Q: What does PBEsol ΔSCF on r²SCAN+rVV10 geometries give for a surface Al atom (bonded to 6 Ni and 3 Al, and to Cl of the adsorbate; 0.2 Å above the adsorbate-free surface's top heavy atom) beside reacted GaCl3 (split into Cl2Ga (on Al and Ni) and Cl (on Al and Ni)) on clean (110) surface of NiAl (areal coverage of 1.08 per square nanometer) (remark: its lab check passed, but had no case like this; its calibration, in a metal, may not carry over; other products may be lower)?
A: The Fermi-referenced Al 2p3/2 XPS binding energy calibrated to a single measured peak is 72.95 eV.

Q: What does r2SCAN give for an O atom (bonded to 2 In and 1 Zn; 3.68 Å from the defect) at interstitial H (charge +1; as a hydroxyl; nearest metals Zn at 2.4 Å, Zn at 2.5 Å, In at 2.6 Å, In at 2.7 Å and In at 2.9 Å) in In-Zn-O in the amorphous phase (In:Zn at. ratio 2:1) (remark: not checked against measurements; a learned potential made the glass; without the cell's charged background, about 0.2 eV higher per unit of positive charge; with the core hole its sign may differ)?
A: The initial-state O 1s core-level shift (CLS) from the mean O binding energy in the defect-free film is 0.44 eV and the change in the atom's initial-state O 1s binding energy on introducing the defect is 0.28 eV.

Q: What does r²SCAN ΔSCF on r²SCAN+rVV10 geometries give for a C atom (bonded to 3 H and Si; one of 3 alike) of intact adsorbed SiMe3Cl on amorphous Al2O3 surface with F at an areal density of 7.2 atoms/nm² (areal coverage of 0.90 per square nanometer) (remark: not checked against measurements; one small patch, and a learned potential made the glass; the surface is metastable, as it has a lower form)?
A: The shift of the carbon 1s binding energy from that of carbon bonded to 3 H and one Si in trimethylsilyl chloride vapour is 0.16 eV, the initial-state part of the C 1s shift (relative to C bonded to 3 H and Si in gaseous SiMe3Cl) is 0.99 eV and the final-state (screening) part of the C 1s shift (relative to C bonded to 3 H and Si in gaseous SiMe3Cl) is -0.83 eV.

Q: What does ωB97X-D3(BJ) give for the transition state of the gas-phase abstraction Ir(acac)(cod) + H → Ir(CH3C(O)CHC(CH2)O)(cod) + H2 (doublet path; acac: acetylacetonate, cod: 1,5-cyclooctadiene)?
A: The magnitude of the imaginary vibrational frequency is 1498 1/cm, the Σq_Hirshfeld (atoms of reactant 1) is 0.00 e and the integrated spin density on the atoms of reactant 1 is 0.54.

Q: What does r²SCAN+rVV10 give for the reaction Ru(EtCp)2 → C14H17Ru* + H* (by C-H scission; Ru(EtCp)2 = bis(ethylcyclopentadienyl)ruthenium) at a full inhibitor layer of methanesulfonic acid (bound by MeSO3H → CH3SO3* + ½ H2; 5.7 per nm²), less one molecule per cell, on clean Ru(0001) (cell footprint 1.57 nm²)?
A: The TS bond length of the reacting C–H pair is 1.85 Å, the TS bond length of the reacting H–Ru pair is 1.66 Å and the TS bond length of the reacting C–Ru pair is 2.28 Å.

Q: What does LAK on r²SCAN geometries give for an In atom (bonded to 5 O; 3.70 Å from the defect) at interstitial H (charge -1; as a hydroxyl; nearest metals Ga at 2.4 Å, In at 2.8 Å, In at 3.0 Å, In at 3.1 Å and In at 3.1 Å) in a-InGaZnO (In:Ga:Zn = 10:1:1) (remark: such values missed their lab check, which had only other elements; a learned potential made the glass; metals trap two of the electrons, and in HSE06 such forms are almost never as stable as charge +1; includes a lasting rearrangement of the glass)?
A: The ¹¹⁵In quadrupole coupling C_Q (eQV_zz/h) is -158 MHz.

Q: What does HSE06 on r²SCAN geometries give for an H atom (neighbours In at 1.68 Å (which has 3 O); nearest O at 2.36 and 2.58 Å) at an O vacancy holding one H (charge 0; as H on metal; the missing O was bonded to 2 In and 1 Zn; nearest metals In at 1.9 Å, In at 2.3 Å, Zn at 2.4 Å, In at 3.2 Å and Zn at 3.3 Å) in low-density non-crystalline InGaZnO4 (mass density 5.53 g/cm³) (remark: a learned potential made the glass; this form is never the stable one in HSE06)?
A: The integrated s spin density within the atom's PAW sphere is 0.016 electrons.

Q: What does optB88-vdW//r²SCAN+rVV10 give for bis(ethylcyclopentadienyl)ruthenium adsorbed on a full inhibitor layer of ethanethiol (bound by EtSH → C2H5S* + ½ H2; 6.1 per nm²) on clean Cu(111) (cell footprint 1.48 nm²) (remark: not checked against measurements)?
A: The adsorption energy for molecular (undissociated) adsorption, negative if favourable is -0.63 eV.